DFT results

Compound	Space group	Case	Method	Remark	Result
YSb3S6	P2_1/m, no. 11	mobile electrons	HSE06 + SOC	-	Seebeck coefficient α for a doping density of 1e+18/cm³ at 300 K -486 uV/K; Seebeck coefficient α for a doping density of 1e+19/cm³ at 300 K -289 uV/K; Seebeck coefficient α for a doping density of 1e+20/cm³ at 300 K -101 uV/K; Seebeck coefficient α for a doping density of 1e+21/cm³ at 300 K -19 uV/K
rhombohedral YOF	R-3m	electrons	r2SCAN + SOC	-	Seebeck coefficient α for a doping density of 1e+18/cm³ at 300 K -665 uV/K; Seebeck coefficient α for a doping density of 1e+19/cm³ at 300 K -466 uV/K; Seebeck coefficient α for a doping density of 1e+20/cm³ at 300 K -268 uV/K; Seebeck coefficient α for a doping density of 1e+21/cm³ at 300 K -81 uV/K
Ca4Sb2Te	I-42d, no. 122	hole-type charge carriers	r2SCAN + SOC	-	Seebeck coefficient α for a doping density of 1e+18/cm³ at 300 K 364 uV/K; Seebeck coefficient α for a doping density of 1e+19/cm³ at 300 K 189 uV/K; Seebeck coefficient α for a doping density of 1e+20/cm³ at 300 K 81 uV/K; Seebeck coefficient α for a doping density of 1e+21/cm³ at 300 K 21 uV/K
GaZn2PN4	I-4, no. 82	mobile electrons	r2SCAN + SOC	-	Seebeck coefficient α for a doping density of 1e+18/cm³ at 300 K -339 uV/K; Seebeck coefficient α for a doping density of 1e+19/cm³ at 300 K -156 uV/K; Seebeck coefficient α for a doping density of 1e+20/cm³ at 300 K -43 uV/K
BaPd2P4	I4/mmm	holes	r2SCAN + SOC	The undoped crystal's own electrons and holes change the coefficient by 10 μV/K or more up to 10²¹ per cm³ at 300 K, up to 10²¹ at 600 K and up to 10²¹ at 900 K, and the second set's often at heavier doping and lower temperature too. Those values hang on the overlap, and on giving electrons and holes the same relaxation time. r2SCAN can close a real gap. HSE06 gives these bands no gap	Seebeck coefficient α for a doping density of 1e+18/cm³ at 300 K 23 uV/K; Seebeck coefficient α for a doping density of 1e+19/cm³ at 300 K 23 uV/K; Seebeck coefficient α for a doping density of 1e+20/cm³ at 300 K 22 uV/K; Seebeck coefficient α for a doping density of 1e+21/cm³ at 300 K 18 uV/K
monoclinic ScBiO3	-	mobile electrons	HSE06 + SOC	-	Seebeck coefficient α for a doping density of 1e+18/cm³ at 300 K -430 uV/K; Seebeck coefficient α for a doping density of 1e+19/cm³ at 300 K -238 uV/K; Seebeck coefficient α for a doping density of 1e+20/cm³ at 300 K -84 uV/K; Seebeck coefficient α for a doping density of 1e+21/cm³ at 300 K -29 uV/K
cubic elpasolite YKCs2F6	-	hole-type charge carriers	HSE06 + SOC	The holes are so heavy that they may hop rather than move in bands, which the calculation assumes	Seebeck coefficient α for a doping density of 1e+18/cm³ at 300 K 868 uV/K; Seebeck coefficient α for a doping density of 1e+19/cm³ at 300 K 670 uV/K; Seebeck coefficient α for a doping density of 1e+20/cm³ at 300 K 472 uV/K; Seebeck coefficient α for a doping density of 1e+21/cm³ at 300 K 274 uV/K
MgHf2O5	Cmcm	electrons	HSE06 + SOC	-	Seebeck coefficient α for a doping density of 1e+18/cm³ at 300 K -402 uV/K; Seebeck coefficient α for a doping density of 1e+19/cm³ at 300 K -212 uV/K; Seebeck coefficient α for a doping density of 1e+20/cm³ at 300 K -85 uV/K; Seebeck coefficient α for a doping density of 1e+21/cm³ at 300 K -44 uV/K
BaTa2O11P2	R-3m, no. 166	hole-type charge carriers	HSE06 + SOC	-	Seebeck coefficient α for a doping density of 1e+18/cm³ at 300 K 748 uV/K; Seebeck coefficient α for a doping density of 1e+19/cm³ at 300 K 550 uV/K; Seebeck coefficient α for a doping density of 1e+20/cm³ at 300 K 352 uV/K; Seebeck coefficient α for a doping density of 1e+21/cm³ at 300 K 154 uV/K
Bi2Sr2Ba2S	I4/mmm, no. 139	hole-type charge carriers	r2SCAN + SOC	The undoped crystal's own electrons and holes change the coefficient by 10 μV/K or more up to 10¹⁸ per cm³ at 600 K and up to 10¹⁹ at 900 K, and the second set's often at heavier doping and lower temperature too. Those values hang on the gap, and on giving electrons and holes the same relaxation time. r2SCAN usually makes a gap too narrow. HSE06 gives these bands a gap of 0.60 eV	Seebeck coefficient α for a doping density of 1e+18/cm³ at 300 K 446 uV/K; Seebeck coefficient α for a doping density of 1e+19/cm³ at 300 K 255 uV/K; Seebeck coefficient α for a doping density of 1e+20/cm³ at 300 K 94 uV/K; Seebeck coefficient α for a doping density of 1e+21/cm³ at 300 K 15 uV/K
Hf3GeO8	P-43m, no. 215	hole-type charge carriers	r2SCAN + SOC	The holes are so heavy that they may hop rather than move in bands, which the calculation assumes	Seebeck coefficient α for a doping density of 1e+18/cm³ at 300 K 854 uV/K; Seebeck coefficient α for a doping density of 1e+19/cm³ at 300 K 656 uV/K; Seebeck coefficient α for a doping density of 1e+20/cm³ at 300 K 458 uV/K; Seebeck coefficient α for a doping density of 1e+21/cm³ at 300 K 260 uV/K
AlTlSe2	I4/mcm, no. 140	hole-type charge carriers	r2SCAN + SOC	The undoped crystal's own electrons and holes change the coefficient by 10 μV/K or more up to 10¹⁸ per cm³ at 600 K and up to 10¹⁹ at 900 K, and the second set's often at heavier doping and lower temperature too. Those values hang on the gap, and on giving electrons and holes the same relaxation time. r2SCAN usually makes a gap too narrow. HSE06 gives these bands a gap of 0.79 eV	Seebeck coefficient α for a doping density of 1e+18/cm³ at 300 K 516 uV/K; Seebeck coefficient α for a doping density of 1e+19/cm³ at 300 K 320 uV/K; Seebeck coefficient α for a doping density of 1e+20/cm³ at 300 K 134 uV/K; Seebeck coefficient α for a doping density of 1e+21/cm³ at 300 K 26 uV/K
SnInAgS4	Imma, no. 74	hole-type charge carriers	r2SCAN + SOC	The undoped crystal's own electrons and holes change the coefficient by 10 μV/K or more up to 10¹⁹ per cm³ at 900 K, and the second set's often at heavier doping and lower temperature too. Those values hang on the gap, and on giving electrons and holes the same relaxation time. r2SCAN usually makes a gap too narrow. HSE06 gives these bands a gap of 1.45 eV	Seebeck coefficient α for a doping density of 1e+18/cm³ at 300 K 680 uV/K; Seebeck coefficient α for a doping density of 1e+19/cm³ at 300 K 482 uV/K; Seebeck coefficient α for a doping density of 1e+20/cm³ at 300 K 291 uV/K; Seebeck coefficient α for a doping density of 1e+21/cm³ at 300 K 117 uV/K
MgSrBaTeO6	F-43m, no. 216	hole-type charge carriers	r2SCAN + SOC	-	Seebeck coefficient α for a doping density of 1e+18/cm³ at 300 K 732 uV/K; Seebeck coefficient α for a doping density of 1e+19/cm³ at 300 K 534 uV/K; Seebeck coefficient α for a doping density of 1e+20/cm³ at 300 K 338 uV/K; Seebeck coefficient α for a doping density of 1e+21/cm³ at 300 K 155 uV/K
BTe	R-3m, no. 166	hole-type charge carriers	HSE06 + SOC	-	Seebeck coefficient α for a doping density of 1e+18/cm³ at 300 K 480 uV/K; Seebeck coefficient α for a doping density of 1e+19/cm³ at 300 K 286 uV/K; Seebeck coefficient α for a doping density of 1e+20/cm³ at 300 K 109 uV/K; Seebeck coefficient α for a doping density of 1e+21/cm³ at 300 K 20 uV/K
euclase (BeAlSiO5H)	-	hole-type charge carriers	HSE06 + SOC	-	Seebeck coefficient α for a doping density of 1e+18/cm³ at 300 K 732 uV/K; Seebeck coefficient α for a doping density of 1e+19/cm³ at 300 K 534 uV/K; Seebeck coefficient α for a doping density of 1e+20/cm³ at 300 K 336 uV/K; Seebeck coefficient α for a doping density of 1e+21/cm³ at 300 K 140 uV/K
LiCsN2H4S2O6	P-1, no. 2	hole-type charge carriers	r2SCAN + SOC	The holes are so heavy that they may hop rather than move in bands, which the calculation assumes	Seebeck coefficient α for a doping density of 1e+18/cm³ at 300 K 722 uV/K; Seebeck coefficient α for a doping density of 1e+19/cm³ at 300 K 524 uV/K; Seebeck coefficient α for a doping density of 1e+20/cm³ at 300 K 326 uV/K; Seebeck coefficient α for a doping density of 1e+21/cm³ at 300 K 131 uV/K
AlVO4	P-1	holes	HSE06 + SOC	The holes are so heavy that they may hop rather than move in bands, which the calculation assumes	Seebeck coefficient α for a doping density of 1e+18/cm³ at 300 K 695 uV/K; Seebeck coefficient α for a doping density of 1e+19/cm³ at 300 K 497 uV/K; Seebeck coefficient α for a doping density of 1e+20/cm³ at 300 K 299 uV/K; Seebeck coefficient α for a doping density of 1e+21/cm³ at 300 K 103 uV/K
Sn2ZrO6	P-31m, no. 162	hole-type charge carriers	r2SCAN + SOC	-	Seebeck coefficient α for a doping density of 1e+18/cm³ at 300 K 761 uV/K; Seebeck coefficient α for a doping density of 1e+19/cm³ at 300 K 563 uV/K; Seebeck coefficient α for a doping density of 1e+20/cm³ at 300 K 366 uV/K; Seebeck coefficient α for a doping density of 1e+21/cm³ at 300 K 180 uV/K
In5As3Se3	Pmm2	electrons	r2SCAN + SOC	The undoped crystal's own electrons and holes change the coefficient by 10 μV/K or more up to 10¹⁸ per cm³ at 600 K and up to 10¹⁸ at 900 K, and the second set's often at heavier doping and lower temperature too. Those values hang on the gap, and on giving electrons and holes the same relaxation time. r2SCAN usually makes a gap too narrow. HSE06 gives these bands a gap of 0.85 eV	Seebeck coefficient α for a doping density of 1e+18/cm³ at 300 K -181 uV/K; Seebeck coefficient α for a doping density of 1e+19/cm³ at 300 K -59 uV/K
InCdSbTe	R3m, no. 160	hole-type charge carriers	r2SCAN + SOC	The undoped crystal's own electrons and holes change the coefficient by 10 μV/K or more up to 10¹⁸ per cm³ at 600 K and up to 10¹⁹ at 900 K, and the second set's often at heavier doping and lower temperature too. Those values, of which some even have their sign reversed, hang on the gap, and on giving electrons and holes the same relaxation time. r2SCAN usually makes a gap too narrow. HSE06 gives these bands a gap of 0.55 eV	Seebeck coefficient α for a doping density of 1e+18/cm³ at 300 K 333 uV/K; Seebeck coefficient α for a doping density of 1e+19/cm³ at 300 K 175 uV/K; Seebeck coefficient α for a doping density of 1e+20/cm³ at 300 K 82 uV/K; Seebeck coefficient α for a doping density of 1e+21/cm³ at 300 K 24 uV/K
Zn3HgS4	Pmn2_1, no. 31	hole-type charge carriers	HSE06 + SOC	-	Seebeck coefficient α for a doping density of 1e+18/cm³ at 300 K 506 uV/K; Seebeck coefficient α for a doping density of 1e+19/cm³ at 300 K 314 uV/K; Seebeck coefficient α for a doping density of 1e+20/cm³ at 300 K 156 uV/K; Seebeck coefficient α for a doping density of 1e+21/cm³ at 300 K 63 uV/K
Bi2TeO6	P2_1/c, no. 14	mobile electrons	HSE06 + SOC	-	Seebeck coefficient α for a doping density of 1e+18/cm³ at 300 K -692 uV/K; Seebeck coefficient α for a doping density of 1e+19/cm³ at 300 K -494 uV/K; Seebeck coefficient α for a doping density of 1e+20/cm³ at 300 K -298 uV/K; Seebeck coefficient α for a doping density of 1e+21/cm³ at 300 K -116 uV/K
TeSe2	C2, no. 5	hole-type charge carriers	r2SCAN + SOC	The undoped crystal's own electrons and holes change the coefficient by 10 μV/K or more up to 10¹⁹ per cm³ at 900 K, and the second set's often at heavier doping and lower temperature too. Those values hang on the gap, and on giving electrons and holes the same relaxation time. r2SCAN usually makes a gap too narrow. HSE06 gives these bands a gap of 1.05 eV	Seebeck coefficient α for a doping density of 1e+18/cm³ at 300 K 519 uV/K; Seebeck coefficient α for a doping density of 1e+19/cm³ at 300 K 327 uV/K; Seebeck coefficient α for a doping density of 1e+20/cm³ at 300 K 169 uV/K; Seebeck coefficient α for a doping density of 1e+21/cm³ at 300 K 53 uV/K